## Ga2AlN2Sb (P63mc), at 0.5 GPa
r2SCAN+D3(BJ) results
atomic volume: 16.0 Å^3/atom

## monoclinic NiGe2 (No. 12), +1.5% axial strain in the [100] direction
PET-OMat-S (machine-learned potential) results
atomic volume: 15.6 Å^3/atom